Calculated properties

When an O atom (bonded to 4 Zn at 1.87 to 1.94 Å) in a-InGaZnO4 (cooling rate 270 K/ps) (non-defective cell, melt-quench realization 5) is calculated with LAK on r2SCAN geometries (remark: such values missed their lab check; a learned potential made the glass), the oxygen-17 quadrupolar coupling C_Q is 0.66 MHz.